Simulation summary

formula  symmetry  case  method  result
Ca2NiPd3Sb4  P-4m2, No. 115  121Sb Mössbauer resonance  r2SCAN meta-GGA  average Mössbauer isomer shift (IS) referenced to InSb 0.40 mm/s
La6SbSe5  C2/m, No. 12  -  r2SCAN+rVV10  shear modulus G 36.2 GPa; elastic modulus 93.1 GPa; Poisson's ratio σ 0.28; mass per unit volume 6.40 g/cc; incompressibility K 71.8 GPa; Ranganathan–Ostoja-Starzewski anisotropy index 2.7
KSnSe3  P-1  -  r2SCAN+rVV10  Bader volume averaged over K sites 23.0 Å3; Bader volume averaged over Sn sites 18.8 Å3; Bader volume averaged over Se sites 36.6 Å3
La8AuAl2  C2/m  -  r2SCAN meta-GGA  elastic tensor component C44 24.0 GPa; elastic tensor component C55 7.8 GPa; elastic tensor component C66 19.6 GPa; elastic tensor component C15 -1.7 GPa; elastic tensor component C25 -0.9 GPa; elastic tensor component C35 -3.0 GPa